BaPb<sub>3</sub>Al<sub>2</sub>Ta<sub>2</sub>O<sub>12</sub> (space group #107) was studied in r2SCAN+rVV10, where its heat of formation equals -2.70 eV/atom. Within r2SCAN+D3(BJ)-ATM, Mg<sub>6</sub>ZnO<sub>7</sub> (space group #166) (remark: doubtful: it includes the strain energy of another functional's geometry) is found to have a heat of formation of -2.81 eV/atom. K2VF5 (space group C2/m) was studied in PBE+U, where its heat of formation equals -3.21 eV/atom. SrCa<sub>2</sub>MgSn<sub>2</sub> (space group #31) was studied in PBE+D3(BJ) (remark: doubtful: it includes the strain energy of another functional's geometry), where its heat of formation equals -0.53 eV/atom. Co2RuNi (space group P-6m2) was studied in LAK (remark: not the ground state; doubtful: it includes the strain energy of another functional's geometry), where its heat of formation equals 0.15 eV/atom. Within MACE-MPA-0 (machine-learned potential), MoPt2Ni2Si4 (space group P3m1) is found to have a heat of formation of -0.23 eV/atom. MoPtS<sub>4</sub> (space group #164) was studied in PBE (remark: doubtful: it includes the strain energy of another functional's geometry), where its heat of formation equals -0.28 eV/atom. Within LDA, WZrS<sub>2</sub>Te<sub>2</sub> (space group #6) (remark: doubtful: it includes the strain energy of another functional's geometry) is found to have a heat of formation of -0.83 eV/atom. Within PW91, TaNbC2 (space group P-6m2) is found to have a heat of formation of -0.23 eV/atom. Within WC, ordered Hf<sub>0.5</sub>Zr<sub>0.5</sub>S<sub>2</sub> (space group #11) (remark: doubtful: it includes the strain energy of another functional's geometry) is found to have a heat of formation of -1.71 eV/atom. ScTaPt<sub>2</sub>Ga<sub>2</sub> (space group #26) was studied in LDA (remark: doubtful: it includes the strain energy of another functional's geometry), where its heat of formation equals -0.75 eV/atom. Within PBEsol, GeSi2N4 (space group Cc) (remark: doubtful) is found to have a heat of formation of -0.75 eV/atom. IrCu<sub>3</sub> (space group #139) was studied in PET-OMat-S (machine-learned potential), where its heat of formation equals 0.14 eV/atom. HfPtSi<sub>2</sub> (space group #31) was studied in r2SCAN, where its heat of formation equals -0.63 eV/atom. Within rSCAN, AlTaO4 (space group P-4m2) is found to have a heat of formation of -2.99 eV/atom. Within PBE, Ta<sub>2</sub>MoSi<sub>6</sub> (space group #71) is found to have a heat of formation of -0.42 eV/atom. Within LDA, Ta<sub>2</sub>Si<sub>4</sub>C<sub>3</sub>Ge<sub>3</sub> (space group #156) (remark: doubtful: it includes the strain energy of another functional's geometry) is found to have a heat of formation of 0.15 eV/atom. Within PBE+D3(BJ), Mo2Sn2S7Se (space group P3m1) is found to have a heat of formation of -0.50 eV/atom. Al<sub>4</sub>HfC<sub>4</sub> (space group #164) was studied in PBEsol (remark: doubtful: it includes the strain energy of another functional's geometry), where its heat of formation equals -0.29 eV/atom. Within PET-OMat-S (machine-learned potential), NiAu<sub>4</sub> (space group #229) is found to have a heat of formation of 0.25 eV/atom. NbMoAl<sub>10</sub> (space group #149) was studied in vdW-DF-cx, where its heat of formation equals -0.22 eV/atom. Within PBE+U, Co2NiNb2O8 (space group C2/c) is found to have a heat of formation of -2.24 eV/atom. An ultrathin sheet of SnBiSbS<sub>4</sub> was studied in PET-MAD-S 1.6 (machine-learned potential), where its heat of formation equals -0.35 eV/atom. YLuO3 (space group R-3c) was studied in vdW-DF2 (remark: doubtful: it includes the strain energy of another functional's geometry), where its heat of formation equals -3.73 eV/atom.